DFT results

According to DFT-PBEsol, stannite CdAg2GeSe4 [I-42m, #121] has a GH of 14.88 GPa, a Hill-averaged Young's modulus of 41.03 GPa, a C11 of 67.77 GPa, a C12 of 50.50 GPa, a C13 of 50.47 GPa and a C33 of 69.38 GPa. According to DFT-PBEsol, a cubic MnTlCs2Cl6(110) slab [Fm-3m, #225] (11.2 Å film) has an electronic density of states near the Fermi level (within about 0.2 eV) of 0.212 states/eV per atom, a spin polarisation in the vicinity of the Fermi level of 100 % and a largest atomic spin magnetic moment of 4.138 μ_B. At the DFT (LDA) level, an orthorhombic SnTiSb(100) slab [Fddd, #70] (8.2 Å film) (remark: doubtful: it includes the strain energy of another functional's geometry) shows a surface energy of 1.36 J m-2. According to DFT-r2SCAN, Lu(Pd) in pyrite-type palladium dinitride (1 in 8) has an a-axis lattice constant of 5.036 angstrom, a mean distance between the dopant and its 6 nearest neighbours of 2.301 angstrom and a per-atom volume change ΔV/V0 of 0.474 %. According to DFT-PBEsol, tetragonal In2Ti3Ta3 [I4mm, #107] has a bulk modulus of 137 GPa. At the TM level, the (100) surface of Hf2IrSi2 [Immm] (5.6 Å film) (remark: doubtful: it includes the strain energy of another functional's geometry) shows a surface energy of 2.85 J m-2. At the DFT-r2SCAN level, Pd(Fe) in L21 Fe2MnSi (1 in 16) (remark: doubtful) shows an electronic density of states near the Fermi level (within about 0.4 eV) of 0.685 states/eV per atom, a spin polarisation in the vicinity of the Fermi level of 80.05 %, a total spin moment ms of the cell of 26.01 μ_B and a largest atomic spin magnetic moment of 2.952 μ_B. According to AM05, S(O) in tetragonal zircon bismuth orthovanadate [I41/amd, #141] (1 in 24) (remark: doubtful: it includes the strain energy of another functional's geometry) has a substitution energy E_sub of 3.61 eV. At the DFT-HSE06 level, Tl(Ga) in rhombohedral ordered In0.5Ga0.5As [R-3m, #166] (1 in 7) (remark: doubtful: it includes the strain energy of another functional's geometry) shows a substitution energy E_sub of 0.65 eV. According to HISS, tetragonal SnCdRb2Te4 [I-42m, #121] has a calculated minimum direct energy gap of 2.218 eV and a harmonic mean of the directional hole effective masses of 0.728 mₑ. At the DFT-PBEsol level, Ti2Ni2GaBi [I-42d] shows a conduction-band effective mass of 0.76 mₑ. At the DFT-PBEsol level, Er(Mo) in rocksaline MoMgN2 (1 in 8) (remark: doubtful) shows a substitution energy E_sub of 2.70 eV. At the SevenNet-l3i5 (machine-learned potential) level, Be(Zn)^0 in tetragonal ZnBeSe2 [P-4m2, #115] (32-atom cell, from the pure elements) shows a defect formation enthalpy ΔHf of -0.12 eV. At the revTPSS level, tetragonal LiAlSe2 (lithium aluminum diselenide) [I-42d, #122] shows a harmonic mean of the directional hole effective masses of 0.579 mₑ. According to DFT-r2SCAN, Au4Cu4Ge [I4/mmm] has an electronic density of states near the Fermi level (within about 0.2 eV) of 0.287 states/eV per atom. According to DFT-r2SCAN, Hf substituting for W in VWCr2 [P4/mmm] (1 in 8) (remark: doubtful: the average over energy may be far from the value at the Fermi level itself, and can even change the other way) has an electronic density of states near the Fermi level (within about 0.4 eV) of 0.687 states/eV per atom. According to DFT-PBEsol, Mn(Co) in cubic TaCoSr2O6 [Fm-3m, #225] (1 in 4) (remark: doubtful) has a calculated largest energy gap near the Fermi level of 0.440 eV. According to DFT-HSE06, a tetragonal AlIn2Sc5(100) slab [I4/mmm, #139] (6.7 Å film) has a calculated band gap of 0.00 eV. According to DFT-PBEsol, a (100) slab of tetragonal LaPt2B2C (lanthanum platinum borocarbide) [I4/mmm, #139] (5.8 Å film) has a work function Φ of 4.19 eV. At the MACE-MPA-0 (machine-learned potential) level, SnSi4Ge4C [Cm] shows a polycrystalline longitudinal sound velocity of 5.011 km s⁻¹, a polycrystalline transverse sound velocity of 2.646 km s⁻¹ and a Debye temperature from elastic constants of 322.6 K. According to DFT-r2SCAN, the (11-20) surface of Cd3ZnS3Te [P3m1] (8.3 Å film) has a surface energy of 0.22 J m-2. According to PBEsol+SOC, Zn(Pb) in pyrite-type lead(IV) oxide (12.5% Zn) has a calculated HOMO-LUMO gap of 0.000 eV. According to MACE-MPA-0 (machine-learned potential), a tetragonal Zn3Ni4Ge(100) slab [I4/mmm, #139] (3.8 Å film) has a surface energy of 1.28 J m-2. According to DFT-r2SCAN, Se(S) (site 4 of 10) in trigonal NbZr2Hf2S10 [P3m1, #156] (1 in 30) has an electronic density of states near the Fermi level (within about 0.4 eV) of 0.201 states/eV per atom.